Computed values

Within r²SCAN, HfPd2Zn (Pmmn) is found to have a 400–700 nm absorption cross section per volume of a sphere in water in the small-particle limit of 15 μm²/μm³ and a 700–1350 nm absorption cross section per volume of a sphere in water in the small-particle limit of 6.5 μm²/μm³.

CaIrO3 (R-3c) was studied in r²SCAN, where its 400–700 nm absorption cross section per volume of a sphere in water in the small-particle limit equals 12 μm²/μm³ and its 700–1350 nm absorption cross section per volume of a sphere in water in the small-particle limit equals 14 μm²/μm³.

LaGa4 (I4/mmm) was studied in r²SCAN, where its 400–700 nm absorption cross section per volume of a sphere in water in the small-particle limit equals 11 μm²/μm³ and its 700–1350 nm absorption cross section per volume of a sphere in water in the small-particle limit equals 3.2 μm²/μm³.

Within r²SCAN, Ca2Ni3AlP4 (P-4m2) is found to have a 400–700 nm absorption cross section per volume of a sphere in water in the small-particle limit of 13 μm²/μm³ and a 700–1350 nm absorption cross section per volume of a sphere in water in the small-particle limit of 10 μm²/μm³.

Within r2SCAN+rVV10, PdGe4 (P4/nbm) is found to have a 400–700 nm absorption cross section per volume of a sphere in water in the small-particle limit of 9.7 μm²/μm³ and a 700–1350 nm absorption cross section per volume of a sphere in water in the small-particle limit of 2.9 μm²/μm³.

YbTe (Fm-3m) was studied in r2SCAN+rVV10, where its 400–700 nm absorption cross section per volume of a sphere in water in the small-particle limit equals 6.1 μm²/μm³ and its 700–1350 nm absorption cross section per volume of a sphere in water in the small-particle limit equals 7.8 μm²/μm³.

Within r²SCAN, LaPd2As2 (I4/mmm) is found to have a 400–700 nm absorption cross section per volume of a sphere in water in the small-particle limit of 19 μm²/μm³ and a 700–1350 nm absorption cross section per volume of a sphere in water in the small-particle limit of 6.6 μm²/μm³.

Within r²SCAN, Pt4Cu3Zn (I4/mmm) is found to have a 400–700 nm absorption cross section per volume of a sphere in water in the small-particle limit of 18 μm²/μm³ and a 700–1350 nm absorption cross section per volume of a sphere in water in the small-particle limit of 4.2 μm²/μm³.

Y2ScCu (P4mm) was studied in r²SCAN, where its 400–700 nm absorption cross section per volume of a sphere in water in the small-particle limit equals 26 μm²/μm³ and its 700–1350 nm absorption cross section per volume of a sphere in water in the small-particle limit equals 6.8 μm²/μm³.

As3P (Cmcm) was studied in r²SCAN, where its 400–700 nm absorption cross section per volume of a sphere in water in the small-particle limit equals 6.6 μm²/μm³ and its 700–1350 nm absorption cross section per volume of a sphere in water in the small-particle limit equals 2.6 μm²/μm³.

Y4Ru2Rh (R-3m) was studied in r²SCAN, where its 400–700 nm absorption cross section per volume of a sphere in water in the small-particle limit equals 19 μm²/μm³ and its 700–1350 nm absorption cross section per volume of a sphere in water in the small-particle limit equals 5.0 μm²/μm³.

Within r²SCAN, Hf3N2 (R-3c) is found to have a 400–700 nm absorption cross section per volume of a sphere in water in the small-particle limit of 19 μm²/μm³ and a 700–1350 nm absorption cross section per volume of a sphere in water in the small-particle limit of 7.1 μm²/μm³.

Sc3P2Se (P63/mmc) was studied in r²SCAN, where its 400–700 nm absorption cross section per volume of a sphere in water in the small-particle limit equals 11 μm²/μm³ and its 700–1350 nm absorption cross section per volume of a sphere in water in the small-particle limit equals 9.6 μm²/μm³.

Within r²SCAN, V5Al3 (I4/mmm) is found to have a 400–700 nm absorption cross section per volume of a sphere in water in the small-particle limit of 12 μm²/μm³ and a 700–1350 nm absorption cross section per volume of a sphere in water in the small-particle limit of 4.5 μm²/μm³.

ScNi2Al5 (Immm) was studied in r²SCAN, where its 400–700 nm absorption cross section per volume of a sphere in water in the small-particle limit equals 13 μm²/μm³ and its 700–1350 nm absorption cross section per volume of a sphere in water in the small-particle limit equals 4.5 μm²/μm³.

Within r²SCAN, Pd7Pt5 (C2/m) is found to have a 400–700 nm absorption cross section per volume of a sphere in water in the small-particle limit of 13 μm²/μm³ and a 700–1350 nm absorption cross section per volume of a sphere in water in the small-particle limit of 1.8 μm²/μm³.